Computed values

1. β-SiC, oxygen–vacancy defect pair (O_C–V_Si), 3C polytype, charge +1, spin 3/2, about C3v symmetry, nucleus: Si with 4 C at 1.88 to 1.89 Å, 4.6 Å from the atom with the most spin, mean of 3 alike: DD-PBE0 on HSE06 geometries (remark: a state with opposed spins is lower; not HSE06's ground state) net spin on the atom (in its Voronoi cell) 0.007 electrons
2. monoclinic HfO₂, carbon–fluorine defect pair (C_O–Fᵢ), charge 0, spin 1/2, on the O site with 3 Hf at a mean 2.08 Å, about C1 symmetry, nucleus: F with 3 Hf at 2.17 to 2.45 Å and 1 O at 2.48 Å, part of the defect, 2.53 Å from the atom with the most spin: r2SCAN on HSE06 geometries (remark: a lower, rearranged state exists) net spin on the atom (in its Voronoi cell) 0.027 electrons
3. Si, zinc–copper defect pair (Zn_Si–Cuᵢ), charge +1, spin 1, about C3v symmetry, nucleus: Si with 4 Si at 2.35 to 2.38 Å and 1 Cu at 2.55 Å, 2.35 Å from the atom with the most spin, mean of 3 alike: DD-PBE0 on HSE06 geometries (remark: the ground state is unsure; probably depends on the cell's size) net spin on the atom (in its Voronoi cell) 0.013 electrons
4. zinc-blende GaAs [F-43m], vacancy of As, charge +2, spin 1/2, about C3v symmetry, nucleus: Ga with 4 As at 2.45 to 2.48 Å, 3.82 Å from the atom with the most spin, mean of 3 alike: DD-PBE0 on HSE06 geometries (remark: this charge is never the stable one) net spin on the atom (in its Voronoi cell) 0.007 electrons
5. α-Al2O3 [R-3c], Cu on Al's site, charge +1, spin 1/2, about C1 symmetry, nucleus: Cu with 6 O at 1.86 to 1.99 Å, part of the defect and with the most spin: DD-PBE0 on HSE06 geometries net spin on the atom (in its Voronoi cell) 0.561 electrons
6. beta-Si3N4 [P63/m], Ge on Si's site, charge -1, spin 1/2, about Cs symmetry, nucleus: Si with 4 N at 1.73 to 1.74 Å, 4.51 Å from the atom with the most spin: PBEsol on HSE06 geometries (remark: this charge is never the stable one) net spin on the atom (in its Voronoi cell) 0.005 electrons
7. diamond-cubic Ge [Fd-3m], vacancy of Ge next to interstitial O, at the measured lattice, charge -1, spin 1/2, about Cs symmetry, nucleus: Ge with 4 Ge at 2.45 to 2.48 Å, 6.5 Å from the atom with the most spin: HSE (remark: probably depends on the cell's size; sensitive to the k-mesh) net spin on the atom (in its Voronoi cell) 0.015 electrons, net s spin on the atom (in its PAW sphere) 0.004 electrons, net p spin on the atom (in its PAW sphere) 0.005 electrons
8. quartz (SiO₂) [P3₂21], substitutional silver impurity at the silicon site (Ag_Si), charge -2, spin 1/2, about C2 symmetry, nucleus: Si with 4 O at 1.59 to 1.62 Å, 6.23 Å from the atom with the most spin, mean of 2 alike: HSE net spin on the atom (in its Voronoi cell) 0.000 electrons